{"formula": "tetragonal In3Ga2Al2As7", "sg": "I-4m2", "case": "neutral missing As atom (v_{As}) (next to 2 Al and 2 In), supercell of 28 atoms", "xc": "PBEsol", "average outward breathing displacement of the defect's nearest neighbours [angstrom]": -0.194, "largest host-atom relaxation distance [angstrom]": 0.750}
{"formula": "orthorhombic Y2Ir3PtSi4", "sg": "C222", "case": "Si-site Sn (Sn_{Si}) (site 3 of 3), sublattice concentration 1/12", "xc": "PBEsol", "substitution energy [eV]": 1.6}
{"formula": "hexagonal Mg3Ir2CuIn3", "sg": "P-62m", "case": "(10-10) face, 19.8-Å-thick slab", "xc": "PBEsol", "remark": "doubtful", "density of states within about 0.2 eV of the Fermi energy [states/eV per atom]": 0.411}
{"formula": "tetragonal BaPdP", "sg": "I41md", "case": "(100) face, 4.4-Å-thick slab", "xc": "TM", "remark": "doubtful", "density of states within about 0.2 eV of the Fermi energy [states/eV per atom]": 0.501}